Simulation summary

When Fe₂Pd₃Au [P4/mmm] is calculated with DFT-r2SCAN, the V/N is 14.6 Å³ per atom.